Simulation summary

According to HSE, RbCoIrS₃ in P2₁/m has a theoretical electronic band gap of 2.15 eV.